Computed values

| formula | case | method | remark | result |
|---|---|---|---|---|
| a-InZnO (In:Zn = 2:1) | In atom (bonded to 5 O; 3.87 Å from the defect) at an O vacancy with one H 3.7 Å away (charge -1; as H on metal; the missing O was bonded to 1 In and 2 Zn; the metals nearest to the vacant site are Zn at 1.7 Å, In at 1.8 Å, Zn at 1.8 Å, Zn at 3.0 Å and In at 3.4 Å) | HSE06 on r²SCAN geometries | such values missed their lab check, which had only other elements; a learned potential made the glass; it may ionize in a larger cell; metals trap two of the electrons, and in HSE06 such forms are almost never as stable as charge +1 | QCC C_Q for In-115 167 MHz |
| a-InZnO (In:Zn = 5:1) | In atom (bonded to 5 O at 2.09 to 2.18 Å), pristine structure from quench run 3 | DFT (r2SCAN) | such values missed their lab check, which had only other elements; a learned potential made the glass | QCC C_Q for In-115 211 MHz; quadrupolar asymmetry parameter ηQ 0.58 |
| a-InGaO (In:Ga = 2:1) | In atom (bonded to 5 O; 3.11 Å from the defect) at interstitial H (charge -1; as a hydroxyl; nearest metals In at 2.8 Å, In at 2.9 Å, Ga at 2.9 Å, In at 3.0 Å and In at 3.1 Å) | DFT (r2SCAN) | such values missed their lab check, which had only other elements; a learned potential made the glass; metals trap two of the electrons, and in HSE06 such forms are almost never as stable as charge +1; includes a lasting rearrangement of the glass | QCC C_Q for In-115 334 MHz; quadrupolar asymmetry parameter ηQ 0.41 |